Computed values

formula & system & functional & remark & ¹⁷O quadrupole coupling C_Q (eQV_zz/h) [MHz] & EFG asymmetry parameter η \\
\hline
amorphous In-Zn oxide (In:Zn = 5:1) & O atom (bonded to 3 In; 1.64 Å from the defect) at interstitial H (charge -1; as a hydroxyl; nearest metals In at 2.6 Å, In at 2.7 Å, In at 2.8 Å, In at 2.9 Å and In at 2.9 Å) & r2SCAN meta-GGA & such values missed their lab check; a learned potential made the glass; it may ionize in a larger cell; metals trap two of the electrons, and in HSE06 such forms are almost never as stable as charge +1; includes a lasting rearrangement of the glass & 3.07 & 0.53 \\